Computed values

Calculations on the aqueous conversion of [NiCl3(H2O)3]⁻ (octahedral, triplet) to [NiCl3(H2O)]⁻ (tetrahedral, triplet) (balancing H2O in the liquid state) with ωB97M-V/SMD//B3LYP-D4 with no outer waters (remark: not checked against measurements) yield a ΔG⦵ at 25 °C of 10.5 kJ mol⁻¹. Calculations on the gas-phase reaction NiCl2(NHMe2) → NiCl2 + HNMe2 with CCSD(T)//PBE0-D3(BJ) (remark: the program warned about an electronic state) yield a reaction enthalpy for bond cleavage at 298 K of 165.5 kJ mol⁻¹. Calculations on a Co_Ga center in β-gallium sesquioxide (charge +1, spin 1/2, on the Ga site with 6 O at a mean 2.00 Å, about Cs symmetry, nucleus: O with 1 Co at 1.90 Å and 3 Ga at 1.90 to 2.13 Å, 1.9 Å from the atom with the most spin) with HSE06 yield a site-projected net spin of p character (PAW sphere) of -0.032 electrons. With r2SCAN, we obtain for the V_C–V_Si pair in 4H-carborundum (on a hexagonal Si lattice site and a quasi-cubic C lattice site, total spin moment 1 μB in the +1 charge state and 2 μB in the 0 charge state) (remark: the spin is unsure; may be a broken-symmetry spin state; such values missed their lab check) a lattice relaxation energy in charge state +1, starting from the relaxed structure of charge state 0 of 0.24 eV, a dimensionless Huang–Rhys coupling constant S for the defect relaxing in charge state +1 from its charge 0 geometry of 3.6, an effective phonon energy at charge +1, +1/0 configuration coordinate of 54 meV, a lattice relaxation energy in charge state 0, starting from the relaxed structure of charge state +1 of 0.25 eV, a dimensionless Huang–Rhys coupling constant S for the defect relaxing in charge state 0 from its charge +1 geometry of 3.6 and an effective phonon energy at charge 0, +1/0 configuration coordinate of 55 meV. With RPBE//r2SCAN+rVV10, we obtain for the removal of one surface atom as SiBr(g) on Br-exchanged Si(111):H (one H per top Si atom) with 0.9 H per nm² converted to Br (1.15 nm² surface cell) (remark: not checked against measurements; an upper bound) an E_removal (easiest site found, any ligands from the surface) of 5.19 eV. Calculations on the reaction SiBr2I2* → SiBrI2* + Br* on Si-terminated tetragonal MoSi2(112) with optB88-vdW//rev-vdW-DF2 (remark: the same calculation in rev-vdW-DF2 missed its lab check; the barrier may be far too high, as the path may not begin at the reactant's lowest pose; the saddle is mainly another motion than the bond's breaking) yield an apparent activation barrier, referenced to the gas-phase reactant of -0.60 eV. With r2SCAN+rVV10, we obtain for the reaction FC6H4NH2 → FC6H4NH2* (which only swaps a proton with the surface) on amorphous HfO₂ film surface with an areal OH density of 6.7/nm² (1.19 nm² supercell) (remark: one patch of a glass that a learned potential made; other bonds change too; the step only swaps a proton, and leaves the molecule whole) a length of the new H-O bond in the product of 0.96 Å and a length of the new N-Hf bond in the product of 2.46 Å. Calculations on the reaction SiMe2(NMe2)2 → SiMe2(NMe2)* + NMe2* (SiMe2(NMe2)2 = bis(dimethylamino)dimethylsilane) on amorphous MoO₃ surface bearing 4.1 OH groups per square nanometer, a model of the native oxide on Mo metal (1.46 nm² supercell, gas pressure 10 Pa) with transition-state theory on rev-vdW-DF2//r2SCAN+rVV10 (remark: this method missed its lab check on sticking probabilities; a structure isn't fully relaxed; an electron probably moves on adsorption; one patch of a glass that a learned potential made; the adsorbed molecule is an ion; with estimated vibrations) yield a lg(k/s⁻¹) for the reaction starting from the adsorbed state, 250 °C of 1.6. With HSE06, we obtain for the Si_Ge–V_Ge pair in tetragonal germanium(IV) oxide (at the energy minimum of the migration path) (remark: a rival form or path lies close; not checked against measurements) a relaxation volume at charge -4, Fermi level at the top of the valence band of 6.4 Å^3 and a defect relaxation volume in charge state -4 at EF = E_CBM of -27.4 Å^3. Calculations on the reaction O-H* + AlMe2(OiPr) → O-AlMe(OiPr)* + CH4 (AlMe2(OiPr) = isopropoxodimethylaluminium) at a full inhibitor layer of bis(dimethylamino)dimethylsilane (bound by SiMe2(NMe2)2 + H* → SiC4H12N* + C2H7N; 2.1 per nm²), less one molecule per cell, on amorphous SiO2 with 4.1 OH per nm² (1.45 nm² cell, gas at 10 Pa) with transition-state theory on optB88-vdW//r2SCAN+rVV10 (remark: not checked against measurements; one patch of a glass that a learned potential made; the reference layer relaxed to a lower form; the slab has a lower form; with estimated vibrations) yield a log10 of net reaction events per site per second at 150 °C, disregarding competing reactions of -3.1, a log10 of net reaction events per site per second at 250 °C, disregarding competing reactions of -0.5 and a log10 of net reaction events per site per second at 350 °C, disregarding competing reactions of -0.3. With RPBE + harmonic transition-state theory on rescaled r2SCAN geometries and vibrations, we obtain for H migration by the interstitial mechanism in Ti2CN (I41/amd) (no tunneling, in the fastest direction, along [001], under 1 bar of H2, as if the solution stayed dilute and no compound formed) (remark: not checked against measurements) a log10 permeability in atoms/(m·s) at 100 °C of -10.3, a log10 permeability in atoms/(m·s) at 400 °C of 2.9 and a log10 permeability in atoms/(m·s) at 800 °C of 9.0. Calculations on the reaction Ir(CH2CHCHCH2)Cp(g) + 1/2 H2(g) → Ir(s) + CpH(g) + CH2CHCHCH2(g) with ωB97M(2) with measured sublimation enthalpies (remark: the same calculation in ωB97M-V missed its lab check) yield a ΔH_rxn(298 K) of 0.57 eV. Calculations on the gas-phase reaction CF2Cl2 → CFCl2 + F with a collision-limit estimate on ωB97M(2)//PBE0-D3(BJ) (remark: not checked against measurements) yield a log10 k∞ (s⁻¹), upper bound, 200 °C of -34.5, a log10 k∞ (s⁻¹), upper bound, 300 °C of -25.4 and a log10 k∞ (s⁻¹), upper bound, 400 °C of -18.9. With r2SCAN, we obtain for polar Pca2₁ Hf₀.₅Zr₀.₅O₂ containing Sc on 6.25% of cation sites together with compensating O-site vacancies on 1.56% of O sites (film orientation (111), biaxial strain +2%, alloy model: one Hf₁₅Zr₁₅Sc₂O₆₃ SQS, domain state: single, tensor axes: 1 = long axis, 3 = P direction from the fluorite reference) (remark: not checked against measurements) an elastic constant C44 of 76 GPa, an elastic constant C55 of 55 GPa and an elastic constant C66 of 97 GPa. Calculations on Pd₅AgP (P4/mmm) (single-crystalline, (001) top surface, in-plane current with I ⟂ [100], specularity parameter p = 0 at all surfaces) with r2SCAN + a Boltzmann size-effect model (remark: not checked against measurements; its bulk resistivity comes from a calculation that missed its lab check) yield a resistivity at 295 K for a film thickness of 5 nm of 20.2 uOhm cm, a resistivity at 295 K for a film thickness of 10 nm of 15.0 uOhm cm and a resistivity at 295 K for a film thickness of 20 nm of 11.9 uOhm cm. Calculations on the gas-phase dissociative electron attachment e⁻ + SnMeF2 → SnF2⁻ + CH3 with PBE0-D3(BJ)//ωB97X-D3(BJ) (remark: not checked against measurements) yield a 0 K thermochemical threshold energy of -0.32 eV. Calculations on an K atom dissolved interstitially in amorphous Al₂SiO₅ (net charge +1, Fermi energy at midgap, cell average over ground-state sites) with r2SCAN (remark: not checked against measurements; a learned potential made the glass) yield a dissolution energy relative to bulk K of -2.41 eV and an E_sol vs. isolated K atom of -3.25 eV. Calculations on the aqueous cleavage of the B-O bond of [B(OH)2(OOH)-OH]⁻ by H2O2 (keeping its O-O bond) (3 further explicit waters, etchant at 1 mol/L, dissociative path) with DLPNO-CCSD(T)/CBS//B3LYP-D4 plus ωB97M-V/SMD solvation (remark: this method missed its lab check) yield a G(reactant complex) − G(separated reactants) at 25 °C of 14.3 kJ mol⁻¹, a Gibbs energy of the first transition state relative to the separated reactants (B-O breaks and H transfer, 25 °C) of 70.7 kJ/mol, a free-energy change at 25 °C from the separated reactants to the intermediate with the bond broken and the site left vacant of 37.0 kJ mol⁻¹, a ΔG of TS2 vs. separated reactants (B–O formation, 25 °C) of 63.3 kJ mol⁻¹ and a relative Gibbs energy of the post-reaction complex (25 °C, separated reactants as zero) of 4.5 kJ mol⁻¹. Calculations on gaseous ScOCl (name: chlorooxoscandium) with ωB97X-D3(BJ) yield a Sc–O distance of 1.658 Å, a Sc–Cl distance of 2.366 Å and a Cl–Sc–O angle of 129 °. With LAK on r2SCAN geometries, we obtain for an In atom (bonded to 5 O; to 6 O without the defect; 2.44 Å from the defect) at an O vacancy (charge +2; the missing O was bonded to 3 In and 1 Zn; nearest metals In at 2.4 Å, In at 2.4 Å, In at 2.5 Å, Zn at 2.5 Å and Zn at 3.2 Å) in amorphous oxide with a metal composition of In:Ga:Zn = 4:1:1 (remark: such values missed their lab check, which had only other elements; a learned potential made the glass) an indium-115 quadrupolar coupling C_Q of -102 MHz. Calculations on dissociative ionization of gaseous C₂HF₃ to CF₂⁺ + CHF + 2e⁻ by electron impact (parent molecule: trifluoroethylene) with ωB97M-V//ωB97X-D3(BJ) yield a 0 K thermochemical threshold energy of 15.91 eV. Calculations on the aqueous conversion of [Zn(C3H10N2)(H2O)4]²⁺ (octahedral, singlet, ligand bound by 2 amine N) to [Zn(C3H10N2)(H2O)2]²⁺ (tetrahedral, singlet, ligand bound by 2 amine N) (balanced by liquid water; ligand, in any protonation state: 1,3-diaminopropane) with ωB97M-V/SMD//B3LYP-D4 with no outer waters (remark: not checked against measurements) yield a ΔG⦵ at 25 °C of 6.3 kJ mol⁻¹. Calculations on interstitial W in Si2ON2 (Cmc21) with r2SCAN yield a shortest W–O separation, defect charge +2 of 2.20 Å, a shortest W–N separation, defect charge +1 of 2.21 Å, a shortest W–N separation, defect charge 0 of 2.19 Å, a shortest W–N separation, defect charge -1 of 2.21 Å, a shortest W–N separation, defect charge -2 of 2.18 Å and a shortest W–N separation, defect charge -3 of 2.24 Å. Calculations on Si_W substitutional defect at the coincidence-site interface of tetragonal-phase WSi₂(110) and Ta-terminated WC-structured TaN(0001) (antisite coverage of 1 per 0.71 nm², lattice matching 4:9 (surface cells), θ = 0.2°, ε(TaN) = 3.1%, 2.3%) with PBEsol (remark: not checked against measurements; an idealized interface, with no sites tried inside the TaN) yield a segregation energy at the most stable site, relative to a substitutional site in bulk WSi₂ (negative = favorable segregation) of -3.69 eV. With PBEsol ΔSCF on HSE06 geometries, we obtain for an O atom (bonded to 2 Si at 1.63 to 1.67 Å with an angle of 130°; 3.3 Å from the defect's centre; 1.1 Å into the amorphous SiO2 from the Si/SiO2 interface at the channel's lower face) at a Si dangling bond (backed by three Si) (charge 0; spin moment 1 μB; 0.6 Å into the Si from the Si/SiO2 interface at the channel's lower face) in a stack of HfO2/SiO2 on Si(001) (model 2) (remark: atoms' shifts narrowly missed their lab check; one small model of the interface; the mean of any spin-split line) an O 1s CLS vs. the average BE in the interior of the defect-free a-SiO₂ layer atop the channel of -1.01 eV. Calculations on ZrO₂ (polar orthorhombic, No. 29) doped with La and Nb on 6.25% and 6.25% of the cation sites respectively (film orientation (001), biaxial strain -2%, alloy model: one Zr₂₈La₂Nb₂O₆₄ SQS, domain state: single, tensor axes: 1 = long axis, 3 = P direction from the fluorite reference) with PBEsol (remark: not checked against measurements) yield an elastic constant C11 of 398 GPa, an elastic constant C22 of 374 GPa, an elastic constant C33 of 378 GPa, an elastic constant C23 of 148 GPa, an elastic constant C13 of 138 GPa and an elastic constant C12 of 183 GPa. Calculations on a Bᵢ center in GaN (gallium mononitride) with r2SCAN with HSE06 band edges (remark: a lower state may be missing; a charge may not be stable; a further charge may be stable) yield a maximum stable charge state, q_max of 3 e and a lowest stable charge state of -1 e. Calculations on I-doped Ti(0001) (one substitutional I in the topmost layer) (I displaced from the lattice site after relaxation) with rev-vdW-DF2 (remark: this method missed its lab check on pure metals; magnetic, but relaxed without spin; metastable, as a structure with a displaced host atom lies lower) yield an energy to replace one titanium atom with iodine, referred to gaseous HI less half a molecule of H₂ and to solid titanium of -2.36 eV. With ωB97M-V//ωB97X-D3(BJ), we obtain for the gas-phase ion-pair formation e⁻ + MoO2(acac)2 → MoO(acac)2⁺ + O⁻ + e⁻ (acac: acetylacetonato) (remark: not checked against measurements) a 0 K thermochemical threshold energy of 9.22 eV. Calculations on a pair of neutral O and Ba atoms in vacuum (pair energy minus the sum of the isolated-atom energies, lowest state found) with scalar-relativistic PBE0 (remark: not checked against measurements) yield a pair interaction energy at an interatomic distance of 0.5 Å of 868.0 eV, a pair interaction energy at an interatomic distance of 0.6 Å of 496.2 eV, a pair interaction energy at an interatomic distance of 0.7 Å of 302.9 eV, a pair interaction energy at an interatomic distance of 0.8 Å of 188.2 eV, a pair interaction energy at an interatomic distance of 0.9 Å of 113.2 eV and a pair interaction energy at an interatomic distance of 1 Å of 65.55 eV. Calculations on the reaction star-C4* → CCC* + C* on Al/Sc-terminated Al3Sc(111) (star-C4: three bare carbon atoms around a fourth) with r2SCAN+rVV10//rev-vdW-DF2 (remark: not checked against measurements; an adsorbed atom has sunk below the surface) yield a reaction energy with each species adsorbed separately of -0.30 eV. Calculations on SiCl4 adsorbed on bare monoclinic WO3(001) (coverage 0.92 per nm², intact) with rev-vdW-DF2//r2SCAN+rVV10 (remark: not checked against measurements) yield a ΔE_ads (negative means binding) of -0.41 eV.